Formula  System  Functional  Remark  Result
O vacancy with 2 of its neighboring O swapped for 2 N, near the a-HfO2/a-InGa3Zn2O8 interface  within non-crystalline InGa3Zn2O8, 0.7 Å from interface no. 1  HISS  one site in one model; a metastable level in HSE06; the defect moves or rebonds away from this site; includes a wider rearrangement of the stack; the same calculation in HSE06 missed its lab check  defect level (+1/0) above EV of a-InGa3Zn2O8 2.66 eV
SiO2 (amorphous, Si-CH3 coverage 4.1 nm⁻²)  O atom (in O4Ru; bonded to Ru; one of 2 alike) of reacted RuO4 (turned into CH3O4Ru (with CH3 from the slab, on Si)), adsorbed at an areal density of 0.69/nm²  PBEsol ΔSCF on r2SCAN+rVV10 geometries  not checked against measurements; one small patch, and a learned potential made the glass; other products may be lower; less sure, as electrons probably drifted into a level that the hole pulls down  ΔBE(O 1s) vs. O bonded to Ru in RuO4(g) -2.37 eV
monoclinic hafnium oxide  cobalt interstitial, charge +2, spin 1/2, about Ci symmetry, nucleus: Co with 4 O at 1.87 to 1.89 Å and 2 Hf at 2.53 Å, part of the defect and with the most spin  r2SCAN on HSE06 geometries  not checked against measurements  e²Qq/h (⁵⁹Co) 75.1 MHz
clean Cu(111)  Cl atom (bonded to Zn, and to Cu of the surface; one of 2 alike) of intact adsorbed ZnCl2, adsorbed at an areal density of 1.14/nm²  RPBE ΔSCF on r2SCAN+rVV10 geometries  not checked against measurements; at best metastable, as a reacted form is lower  Cl 2p3/2 binding energy shift relative to Cl bonded to Zn in gas-phase ZnCl2 (work function of the adsorbate-free surface added) -3.38 eV
SiMe3(NHSiMe3) adsorbed on hydroxylated α-Al2O3(0001), with 15.3 bridging OH per nm²  associative (non-dissociative) adsorption at 0.73 nm⁻²  RPBE-D3//r2SCAN+rVV10  not checked against measurements  adsorption energy E_ads (negative = exothermic) -0.90 eV
a 3-atom Ni cluster on Ag(111)  lowest form found, unreacted with the surface  r2SCAN+rVV10  this method missed its lab check  −E_form per atom of the adsorbed cluster, relative to isolated adatoms (positive = stable) 0.61 eV; energy required to detach a single atom from the cluster onto the bare surface as an isolated adatom 1.28 eV; formation energy per atom with respect to bulk metal 1.63 eV; average energy per atom needed to remove all atoms of the cluster from the surface to vacuum as free atoms 3.22 eV
low-density amorphous structure of InGaZnO4 at 5.24 grams per cubic centimetre  In atom (bonded to 5 O at 2.06 to 2.27 Å) (the higher in coupling of 2 such), non-defective cell, melt-quench realization 5  HSE06 on r2SCAN geometries  such values missed their lab check, which had only other elements; a learned potential made the glass  QCC C_Q for In-115 309 MHz
otherwise hydrogen-covered silicon (001)-(2×1) surface  reaction Si2H6(g) → Si2H5* + H* (dissociative adsorption) at the two atoms of one dimer (bare Si and bare Si), 2.36 nm² supercell  transition-state theory on HSE06-D3(BJ)//r2SCAN+rVV10 with a ωB97M-V cluster correction  r2SCAN+rVV10 missed its lab check on barriers  log₁₀ of the first-order rate constant for reaction from the adsorbed state, in s⁻¹, at 800 °C 11.0; log₁₀ of the first-order rate constant for reaction from the adsorbed state, in s⁻¹, at 1000 °C 11.2
clean W(100)  one impact of a neutral 15 eV He atom, projectile launched perpendicular to the surface, aimed to miss top-layer tungsten by 0.70 Å and tungsten 1.5 Å deep by 1.57 Å, 0 K substrate, depths taken from the highest host atom, negative above it  r2SCAN molecular dynamics  one trajectory, not a mean  projectile KE after 16.6 fs 12.50 eV; projectile KE after 24.4 fs 13.50 eV; projectile KE after 32 fs 13.90 eV; projectile KE after 42 fs 14.28 eV; projectile KE after 49.4 fs 14.37 eV
AsH3 adsorbed on β-Si3N4(0001) with 6.0 F and 6.0 NH per nm²  coverage 0.67 per nm², intact  r2SCAN+rVV10  -  Bader charge on the adsorbate (net, positive for electron loss) 0.05 e; adsorption-induced change in vacuum level, ΔE_vac -0.12 eV
amorphous phase of In-Ga-Zn-O with 2:3:1 cation stoichiometry  O atom (bonded to 3 Ga; 3.95 Å from the defect) at interstitial H (charge -1; as a hydroxyl; nearest metals Ga at 2.3 Å, Ga at 2.4 Å, Ga at 2.5 Å, In at 2.5 Å and In at 2.8 Å)  HSE06 on r2SCAN geometries  such values missed their lab check; a learned potential made the glass; it may ionize in a larger cell; metals trap two of the electrons, and in HSE06 such forms are almost never as stable as charge +1  ¹⁷O C_Q 5.05 MHz
single Al adatom at a square-microfacet (A-type) step on the Pt(111) surface  -  RPBE  -  energy change for attachment to the step from the lower terrace, relative to the terrace site -1.090 eV